Simulation summary

With HSE06, we obtain for Ga2AlSi3P3 in Cm an energy of formation of -0.35 eV/atom. Calculations on BaSi2 in C2/m with LDA (remark: doubtful: it includes the strain energy of another functional's geometry) yield an energy of formation of -0.37 eV/atom. In the lab, BaSi2 (Pnma) shows a formation enthalpy of -36.6 kcal/mol (298 K). Calculations on InAg2Au3 in P-6m2 with PBEsol yield an energy of formation of 0.01 eV/atom. Calculations on NbRb2Br2I4 in C2/m with r²SCAN yield an energy of formation of -1.37 eV/atom. Calculations on HfNb2Mo8 in C2/m with MACE-MPA-0 (machine-learned potential) yield an energy of formation of -0.07 eV/atom. With PBEsol, we obtain for InSc2Si2 in P4/mbm an energy of formation of -0.66 eV/atom. With SevenNet-0 (machine-learned potential), we obtain for Sc2Bi5YO12 in P1 an energy of formation of -2.10 eV/atom. With HSE06, we obtain for Ni2Y7TeSe in Imm2 an energy of formation of -0.84 eV/atom. With HSE06, we obtain for SnSc6Mg in P-6m2 an energy of formation of -0.23 eV/atom. Calculations on NbTaO5 in P2_1/m with vdW-DF-cx (remark: doubtful: it includes the strain energy of another functional's geometry) yield an energy of formation of -2.86 eV/atom. Calculations on TiHf2N in Immm with PET-MAD-S 1.6 (machine-learned potential) yield an energy of formation of -1.00 eV/atom. Calculations on PdNi3Ba2P8 in P-4m2 with OFR2 (remark: doubtful: it includes the strain energy of another functional's geometry) yield an energy of formation of -0.72 eV/atom. With AM05, we obtain for Al2BaB2O7 in R32 (remark: doubtful: it includes the strain energy of another functional's geometry) an energy of formation of -2.87 eV/atom. With r²SCAN, we obtain for Ga3In3AsP5 in Pm an energy of formation of -0.35 eV/atom. Calculations on SnPbS2 in P-3m1 with HSE06 (remark: doubtful: it includes the strain energy of another functional's geometry) yield an energy of formation of -0.46 eV/atom. With rMS-RPBEl, we obtain for LaSi in Cmcm an energy of formation of -0.75 eV/atom. In experiments on LaSi (Pnma), the formation enthalpy is -130 kJ/mol (298 K).